Simulation summary

A neutral vacant Zr site in ZrMoN<sub>2</sub> (#187) (32-atom cell) was studied in DFT (PBE), where its D(E) averaged from about 0.4 eV below to about 0.4 eV above E<sub>F</sub> equals 0.501 states/eV per atom. Sr<sub>4</sub>Al<sub>3</sub>GaGe<sub>4</sub> (#187) was studied in DFT (PBEsol), where its formation energy from the elements equals -0.51 eV atom⁻¹. The (110) surface of AlTaO4 (C2/m) (3.6 Å film) was studied in DFT (PBE), where its E<sub>surf</sub> equals 0.74 J m⁻². Within DFT (PBE), a sheet of HfSTe (P63mc) (2 layers) is found to have a workfunction of 5.15 eV. Ge substituting for N in InN (F-43m) (1 in 16) was studied in DFT-LDA, where its calculated E<sub>LUMO</sub> − E<sub>HOMO</sub> equals 0.000 eV. Within DFT (r2SCAN), a sheet of TiCrS4 (P2/m) (1 layer) is found to have a workfunction of 6.35 eV. Within PET-MAD-S 1.6+D3(BJ) (machine-learned potential), a 2D sheet of barium tin tetrafluoride (#129) (2 layers) is found to have a cleavage energy of 0.31 J m⁻². Within r²SCAN+rVV10, L12 MnPt<sub>3</sub>(111) surface (11.2 Å film) (remark: doubtful) is found to have a D(E) averaged from about 0.2 eV below to about 0.2 eV above E<sub>F</sub> of 0.728 states/eV per atom. Within DFT (PBEsol), TaSnS<sub>2</sub> (#194) (remark: doubtful) is found to have a D(E) averaged from about 0.4 eV below to about 0.4 eV above E<sub>F</sub> of 0.256 states/eV per atom. Within DFT (PBEsol), Ge<sub>3</sub>C (#156) is found to have a D(E) averaged from about 0.4 eV below to about 0.4 eV above E<sub>F</sub> of 0.164 states/eV per atom. The (11-20) surface of ferroelectric LiTaO3 (R3c) (10.3 Å film) was studied in PBE0@PBE, where its calculated E<sub>g</sub>^dir equals 6.004 eV. As measured, bulk LiTaO3 (R3c) has a smallest direct gap of 4.9 eV (298 K). CoPd (P-6m2) was studied in DFT (PBE), where its magnetic moment per atom equals 1.13 μB per atom. When CoPd (Fm-3m) is measured, the saturation moment per atom is 1.16 μB (extrapolated to 0 K and infinite field, magnetic induction).